Calculated properties

Task: estimate the PET-OMat-S (machine-learned potential) result for NiIrMnCr in No. 47 (remark: not the ground state).
Answer: lowest zone-centre optic mode frequency (negative when imaginary) 133.2 1/cm

Q: What does GGA-PBEsol give for Li2HgSiS3Se in Cm?
A: The lowest zone-centre optic mode frequency (negative when imaginary) is 46.61 1/cm, the average electronic part of the relative permittivity is 6.025 and the n∞ (orientational average) is 2.455.

Q: What does HSE give for Cr₆HfP₄ in No. 187?
A: The lowest zone-centre optic mode frequency (negative when imaginary) is -59.96 1/cm.

Q: What does PET-OMat-S (machine-learned potential) give for Fe2TeSeS2 in Pm?
A: The lowest zone-centre optic mode frequency (negative when imaginary) is 139.8 1/cm.

Task: estimate the GGA-PBEsol result for Nb₇V in No. 123.
Answer: lowest zone-centre optic mode frequency (negative when imaginary) 106.8 1/cm

Task: estimate the PET-OMat-S (machine-learned potential) result for TiNiScSi₂ in No. 12.
Answer: lowest zone-centre optic mode frequency (negative when imaginary) 117.2 1/cm

Task: estimate the SevenNet-l3i5 (machine-learned potential) result for Sc3FeGa3Ge2 in P-62m.
Answer: lowest zone-centre optic mode frequency (negative when imaginary) 100.1 1/cm

Q: What does MACE-MPA-0 (machine-learned potential) give for Ga₂B₆N₅P₃ in No. 156?
A: The lowest zone-centre optic mode frequency (negative when imaginary) is 62.36 1/cm.

Task: estimate the PET-OMat-S (machine-learned potential) result for HfNiSi3 in Cmmm.
Answer: lowest zone-centre optic mode frequency (negative when imaginary) -41.52 1/cm

Q: What does PET-MAD-S 1.6 (machine-learned potential) give for BiIn₂LiSe₂ in No. 119?
A: The lowest zone-centre optic mode frequency (negative when imaginary) is 31.75 1/cm.

Q: What does EAM (force field) give for MgPd₅ in No. 12?
A: The lowest zone-centre optic mode frequency (negative when imaginary) is 72.73 1/cm.

Q: What does MACE-MPA-0 (machine-learned potential) give for Co₂Fe₃Rh₂Ir in No. 69?
A: The lowest zone-centre optic mode frequency (negative when imaginary) is 54.65 1/cm.

Task: estimate the PET-MAD-S 1.6 (machine-learned potential) result for Pd₆Sc₂B in No. 225.
Answer: lowest zone-centre optic mode frequency (negative when imaginary) 78.25 1/cm

Task: estimate the MACE-MPA-0+D3(BJ) (machine-learned potential) result for C₃H₇NO₂Te in No. 19 (remark: doubtful: it relaxed to a cell whose proportions differ from the given one's by over 8%).
Answer: lowest zone-centre optic mode frequency (negative when imaginary) 27.30 1/cm

Q: What does vdW-DF2 give for BiTlKH in No. 156?
A: The lowest zone-centre optic mode frequency (negative when imaginary) is 66.75 1/cm.

Task: estimate the GGA-PBEsol result for ordered Ge₀.₅Si₀.₅O₂ in No. 109 (+3% biaxial strain in the (001) plane).
Answer: lowest zone-centre optic mode frequency (negative when imaginary) 182.5 1/cm, average electronic part of the relative permittivity 3.972, n∞ (orientational average) 1.993 and ne − no 0.051